| Crystal | Case | Method | Remark | A$_{iso}$(¹¹¹Cd) [MHz] | Anisotropic ¹¹¹Cd hyperfine coupling constant b (A∥ = a + 2b) [MHz] |
|---|---|---|---|---|---|
| GaN (gallium nitride) | $\mathrm{Cd_{Ga}}$-$\mathrm{Cd_{Ga}}$ pair, charge +1, spin 3/2, about C1 symmetry, nucleus: Cd with 4 N at 2.12 to 2.23 Å, part of the defect, 2.17 Å from the atom with the most spin | DD-PBE0 on HSE06 geometries | the isotropic part lacks core polarization | 221 | 10.3 |
| GaP (gallium phosphide) | $\mathrm{Cd_{Ga}}$-$\mathrm{Mg_{Ga}}$ pair, charge -1, spin 1/2, about Cs symmetry, nucleus: Cd with 4 P at 2.48 to 2.52 Å, part of the defect, 2.52 Å from the atom with the most spin | r²SCAN on HSE06 geometries | the isotropic part lacks core polarization | 106 | -24.9 |